Compound, System, Method, Remark, Result
C on Si's site near the interface of nitrided SiO2 on the polar faces of 4H-SiC, "0.9 Å into the amorphous SiO2 from interface 2, the C face, (000-1), of 4H-SiC against nitrided SiO2, at a site bonded to 1 C + 3 O, Fermi level at the VBM of 4H-SiC, against graphite and Si", hybrid DFT (HSE06), one site in one model; its depth differs with its charge; not checked against measurements, E^f (q = +1) 5.45 eV; E^f (q = -1) 9.42 eV
an O vacancy near the interface of HfO2 on GaN(0001), "3.7 Å into the amorphous HfO2 from interface 1, the Ga face, (0001), of GaN against HfO2, at a site bonded to 3 Hf, Fermi level at the VBM of GaN, against O2 molecules", HISS, one site in one model; includes a wider rearrangement of the stack; not converged with the cell's size; a lower structure may be missing; not checked against measurements, E^f (q = +2) -2.16 eV
Ni(PF3)3(ads) on Ni2Al3(10-11) with Al termination, -, optB88-vdW//rev-vdW-DF2, "the same calculation in rev-vdW-DF2 missed its lab check; some starts fell apart, so it may be short-lived", "formation energy ΔEf with respect to solid nickel and gaseous HF, PH3 and H2 -7.68 eV"
HCOO adsorbed on Mo(110) precovered with 1.7 C6H6 per nm², 1.75 nm² cell, r²SCAN+rVV10//rev-vdW-DF2, the same calculation in rev-vdW-DF2 missed its lab check on clean surfaces, "E_form (ref. H2O(g), CH4(g), H2(g)) -0.15 eV"
"fluorine-on-oxygen substitutional defect in InGaZnO4 (amorphous, low density, 5.53 g/cm³)", "O site coordinated by one Zn (1.82 Å), one Ga (1.90 Å) and two In (2.21, 2.49 Å) in the pristine host, Fermi level at CBM, relative to ½F2 and ½O2", DFT (r2SCAN), a learned potential made the glass; not checked against measurements; one site in one model, defect formation energy E^f[X^q] for q = +1 -0.28 eV
RhO(CH2CHCHCH2) on Rh(100), -, RPBE//rev-vdW-DF2, the same calculation in rev-vdW-DF2 missed its lab check, "formation energy ΔEf with respect to solid rhodium and gaseous CH4, H2O and H2 5.24 eV"
NH on Al/Co-terminated CoAl(110) in the presence of preadsorbed AlCl (6.6 × 10¹⁴ cm⁻²), slab area 0.91 × 10⁻¹⁴ cm² per cell, rev-vdW-DF2, this method missed its lab check on clean surfaces, ΔE_form (ref. NH3(g) and H2(g)) -0.19 eV; weakening of adsorption relative to the clean surface (positive if weaker) 0.31 eV
interstitial Ga near the interface of amorphous HfO2 on amorphous In3GaZn2O8, "7.0 Å into the amorphous In3GaZn2O8 from interface 2, bonded to 4 O at charge +3, Fermi level at the VBM of amorphous In3GaZn2O8, against α-Ga", DFT (r2SCAN), one site in one model; not checked against measurements, E^f (q = +3) -4.87 eV
near-interface H interstitial in the o-Hf0.5Zr0.5O2(100)/a-SiO2 stack, "1.8 Å into the amorphous SiO2 from interface 1, bonded to 1 O at charge +1, bonded to 1 Si at charge -1, Fermi level at the VBM of orthorhombic Hf0.5Zr0.5O2, against H2 molecules", DFT (r2SCAN), "one site in one model; the H stays a proton, with its electrons on the stack's own atoms; not checked against measurements", E^f (q = 0) 1.69 eV
Si3N4/GaN(1-100) interface with a nearby nitrogen vacancy, "3-coordinate site (bonded to Si) in a-Si3N4, 4.1 Å away from interface 2, electron chemical potential at the GaN VBM, N2 molecules as reservoir", DFT (r2SCAN), one site in one model; not checked against measurements, E^f (q = +1) 1.04 eV; E^f (q = 0) 4.29 eV; E^f (q = -1) 7.52 eV
interstitial O near the interface of Hf0.5Zr0.5O2/SiO2 on Si(001), "1.5 Å into the amorphous SiO2 from interface 2, the first interface of SiO2 with Hf0.5Zr0.5O2, bonded to 1 O + 1 Si at charge 0, bonded to 2 Si at charge -2, Fermi level at the VBM of Si, against O2 molecules", HISS, one site in one model; not converged with the cell's size; not checked against measurements, E^f (q = -2) 0.47 eV
F_i in a-In-Ga-O (In:Ga = 1:5), "site where it relaxes to a fluoride ion in the -1 charge state, F coordinated to Ga (1.83 Å) and In (2.15 Å), Fermi level at the CBM, relative to ½F2", hybrid DFT (HSE06), a learned potential made the glass; not checked against measurements; one site in one model, defect formation energy E^f[X^q] for q = -1 -3.24 eV